DFT results

Task: estimate the r2SCAN+rVV10 result for IrBe4Al in F-43m.
Answer: density 7.53 g/cm³, energy above competing phases -182 meV/atom and cohesive energy 5.10 eV/atom